Computed values

gas-phase reaction CH2CCCCH2 → CH2CCCCH + H by optB88-vdW//PBE0-D3(BJ) => enthalpy of reaction at 298 K 345.8 kJ mol⁻¹
the gas-phase ligand exchange IrF6 + Al(CH3)2Cl → IrClF5 + Al(CH3)2F by PW6B95-D3(BJ)//ωB97X-D3(BJ) (remark: not checked against measurements; strong spin-orbit coupling is left out) => ΔH_rxn at 298 K -63.5 kJ mol⁻¹
gas-phase oxidative addition IrCp(CO) + SiH4 → IrH(SiH3)Cp(CO) by ωB97M-V//ωB97X-D3(BJ) (remark: this method missed its lab check on transition metals' reaction enthalpies; strong spin-orbit coupling is left out) => ΔH_rxn at 298 K -292.0 kJ mol⁻¹, reaction Gibbs energy Δ_rG at 100 °C and 1 bar -233.2 kJ mol⁻¹, reaction Gibbs energy Δ_rG at 200 °C and 1 bar -217.2 kJ mol⁻¹, reaction Gibbs energy Δ_rG at 300 °C and 1 bar -201.3 kJ mol⁻¹, reaction Gibbs energy Δ_rG at 400 °C and 1 bar -185.6 kJ mol⁻¹
gas-phase reaction Ta(NMe2)5 + H2O → Ta(NMe2)4(OH) + HNMe2 by r2SCAN-D4//PBE0-D3(BJ) (remark: not checked against measurements) => enthalpy of reaction at 298 K -52.0 kJ mol⁻¹
gas-phase protolysis WH2Cp2 + HI → WHCp2I + H2 by ωB97M-V//ωB97X-D3(BJ) (remark: this method missed its lab check on transition metals' reaction enthalpies) => ΔH_rxn at 298 K -73.6 kJ mol⁻¹, reaction Gibbs energy Δ_rG at 100 °C and 1 bar -63.6 kJ mol⁻¹, reaction Gibbs energy Δ_rG at 200 °C and 1 bar -60.9 kJ mol⁻¹, reaction Gibbs energy Δ_rG at 300 °C and 1 bar -58.3 kJ mol⁻¹, reaction Gibbs energy Δ_rG at 400 °C and 1 bar -55.8 kJ mol⁻¹
gas-phase reaction SiCl3(CH2CH2CH3) + SiH(OSiH3)3 → Si(OSiH3)3(SiCl2(CH2CH2CH3)) + HCl, second reactant: a molecular model of a hydride; surface modeled: silica by PW6B95-D3(BJ)//ωB97X-D3(BJ) (remark: not checked against measurements) => ΔH_rxn at 298 K 94.9 kJ mol⁻¹
gas-phase reaction CH2CHCHCCH2 → CH2CHCCCH2 + H by ωB97M(2)//PBE0-D3(BJ) (remark: not checked against measurements) => enthalpy of reaction at 298 K 363.0 kJ mol⁻¹
the gas-phase reaction SbH2(SiMe3) → SbH + SiHMe3 by ωB97M(2)//PBE0-D3(BJ) (remark: not checked against measurements) => enthalpy of reaction at 298 K 124.1 kJ mol⁻¹